Calculated properties

| Formula | Space group | Functional | Shortest Ti–Ti distance [Å] | Shortest Ti–Sb bond length [Å] | Shortest Hf–Sb bond length [Å] |
|---|---|---|---|---|---|
| HfSbTi | #129 | DFT (r2SCAN) | 2.77 | 2.81 | 2.91 |